Calculated properties

Y5TiP6 in C2/m
functional: r²SCAN
reflectance (450 nm): 39 %
reflectance (550 nm): 39 %
reflectance (633 nm): 40 %
reflectance (650 nm): 40 %

Sn3Pt2NiSc3 in #189
functional: r²SCAN
reflectance (450 nm): 47 %
reflectance (550 nm): 49 %
reflectance (633 nm): 50 %
reflectance (650 nm): 52 %

PtRhYLa in #38
functional: r²SCAN
reflectance (450 nm): 51 %
reflectance (550 nm): 51 %
reflectance (633 nm): 54 %
reflectance (650 nm): 54 %

Sc4Ni3Ru in P4/mmm
functional: r²SCAN
reflectance (450 nm): 38 %
reflectance (550 nm): 35 %
reflectance (633 nm): 44 %
reflectance (650 nm): 46 %

Pt6TiZr in #123
functional: r²SCAN
reflectance (450 nm): 60 %
reflectance (550 nm): 62 %
reflectance (633 nm): 59 %
reflectance (650 nm): 59 %

In4Cu2Sr3 in #12
functional: r²SCAN
reflectance (450 nm): 45 %
reflectance (550 nm): 61 %
reflectance (633 nm): 65 %
reflectance (650 nm): 65 %

Al15Cu2Pt3La5 in #107
functional: r²SCAN
reflectance (450 nm): 53 %
reflectance (550 nm): 56 %
reflectance (633 nm): 58 %
reflectance (650 nm): 59 %

Al4Au6Ca in #187
functional: r²SCAN
reflectance (450 nm): 62 %
reflectance (550 nm): 70 %
reflectance (633 nm): 70 %
reflectance (650 nm): 71 %

AgPd6Ba2B in #166
functional: r²SCAN
reflectance (450 nm): 49 %
reflectance (550 nm): 51 %
reflectance (633 nm): 55 %
reflectance (650 nm): 55 %

SnNi2Nb2 in #65
functional: r²SCAN
reflectance (450 nm): 55 %
reflectance (550 nm): 55 %
reflectance (633 nm): 56 %
reflectance (650 nm): 56 %

Mo2TiSi6 in #21
functional: r²SCAN
reflectance (450 nm): 51 %
reflectance (550 nm): 51 %
reflectance (633 nm): 52 %
reflectance (650 nm): 52 %

GaMg2 in #190
functional: r²SCAN
reflectance (450 nm): 79 %
reflectance (550 nm): 76 %
reflectance (633 nm): 75 %
reflectance (650 nm): 74 %

AgIrMg5 in #123
functional: r²SCAN
reflectance (450 nm): 57 %
reflectance (550 nm): 63 %
reflectance (633 nm): 71 %
reflectance (650 nm): 72 %

PdRhSb in #129
functional: r²SCAN
reflectance (450 nm): 51 %
reflectance (550 nm): 59 %
reflectance (633 nm): 62 %
reflectance (650 nm): 62 %

Ca2InBi5 in Cmmm
functional: r²SCAN+rVV10
reflectance (450 nm): 67 %
reflectance (550 nm): 75 %
reflectance (633 nm): 79 %
reflectance (650 nm): 79 %

Sc4Te5Se in #12
functional: r²SCAN+rVV10
reflectance (450 nm): 31 %
reflectance (550 nm): 42 %
reflectance (633 nm): 43 %
reflectance (650 nm): 42 %

TaFeRh2 in P4/mmm
functional: r²SCAN
reflectance (450 nm): 62 %
reflectance (550 nm): 61 %
reflectance (633 nm): 59 %
reflectance (650 nm): 58 %

Ni7GaAs2Te2 in I4/mmm
functional: r²SCAN
reflectance (450 nm): 58 %
reflectance (550 nm): 64 %
reflectance (633 nm): 66 %
reflectance (650 nm): 67 %

Au3AgLa2Si4 in #115
functional: r²SCAN
reflectance (450 nm): 54 %
reflectance (550 nm): 50 %
reflectance (633 nm): 49 %
reflectance (650 nm): 49 %

Al3Pt2Ca2 in #12
functional: r²SCAN
reflectance (450 nm): 48 %
reflectance (550 nm): 51 %
reflectance (633 nm): 54 %
reflectance (650 nm): 55 %

hexagonal ZrP in P63/mmc
functional: r²SCAN
reflectance (450 nm): 41 %
reflectance (550 nm): 51 %
reflectance (633 nm): 54 %
reflectance (650 nm): 54 %

NbHf2C3 in #62
functional: r²SCAN
reflectance (450 nm): 39 %
reflectance (550 nm): 36 %
reflectance (633 nm): 31 %
reflectance (650 nm): 31 %

Rh4Mn3Nb in #123
functional: r²SCAN
reflectance (450 nm): 57 %
reflectance (550 nm): 54 %
reflectance (633 nm): 58 %
reflectance (650 nm): 59 %

thorium in #229
functional: r²SCAN
reflectance (450 nm): 74 %
reflectance (550 nm): 76 %
reflectance (633 nm): 74 %
reflectance (650 nm): 76 %